| Crystal | Symmetry | System | Functional | Remark | Result |
|---|---|---|---|---|---|
| GeOSe₂Sr | P2₁2₁2₁, no. 19 | (100) surface, 9.3 Å film | r²SCAN | - | electron affinity (EA) 3.4 eV |
| CuGaLa | P6̄2m, no. 189 | (101̄0) surface, 6.1 Å film | GGA-PBEsol | - | mean density of states in a window of roughly ±0.2 eV centred on E_F 0.869 states/eV per atom |
| Cu₄GaTe₅ | Cm, no. 8 | neutral Ga_Cu (site 1 of 4), 30-atom cell | DFT-LDA | - | mean density of states in a window of roughly ±0.4 eV centred on E_F 0.471 states/eV per atom |
| GaS2 | P-1 | sheet, 1 layer | PET-OMAD-S+D3(BJ) (machine-learned potential) | - | cleaving energy 0.5 J m⁻² |
| Al₂InP₃ | R3, no. 146 | neutral V_P (site 3 of 4), 48-atom cell, from the pure elements | vdW-DF2 | doubtful: it includes the strain energy of another functional's geometry | formation energy 3.3 eV |
| Ti4MnBi2 | I4/mcm | (100) surface, 10.4 Å film | GGA-PBEsol | - | mean density of states in a window of roughly ±0.2 eV centred on E_F 0.997 states/eV per atom; spin polarization near the Fermi level 9.61 %; largest local spin magnetic moment μ_spin 0.274 Bohr magnetons |
| CGe₉ | Cm, no. 8 | (010) surface, 7.7 Å film | HSE | - | ionisation energy 4.9 eV |
| IrV₉ | C2/m, no. 12 | (010) surface, 6.3 Å film | r2SCAN+rVV10 | - | specific surface energy 3.2 J m⁻² |